First-principles data

wurtzite BeO (space group P63mc), S migration by the interstitial mechanism, path: the lowest for long-range travel, charge -2 by r2SCAN (remark: a rival form or path lies close; not checked against measurements) => energy barrier to migration with the cell volume changed hydrostatically by -1.5% 3.699 eV, energy barrier to migration with the cell volume changed hydrostatically by +1.5% 3.583 eV, hopping barrier for (001) biaxial strain of -2% 4.089 eV, migration energy at -1% strain under uniaxial stress along [100], most favorable orientation 3.571 eV, migration energy at +1% strain under uniaxial stress along [100], most favorable orientation 3.408 eV
zinc blende CdTe (space group F-43m), vacancy-assisted diffusion of substitutional phosphorus on tellurium sites, path: the lowest for long-range travel, charge +1 by r2SCAN (remark: not checked against measurements) => energy barrier to migration with the cell volume changed hydrostatically by -1.5% 1.662 eV, energy barrier to migration with the cell volume changed hydrostatically by +1.5% 1.869 eV, diffusion barrier with -2% equibiaxial strain applied in the (001) plane (most favourable orientation) 1.418 eV, diffusion barrier with +2% equibiaxial strain applied in the (001) plane (most favourable orientation) 1.723 eV, migration energy at -1% strain under uniaxial stress along [110], most favorable orientation 1.673 eV, migration energy at +1% strain under uniaxial stress along [110], most favorable orientation 1.756 eV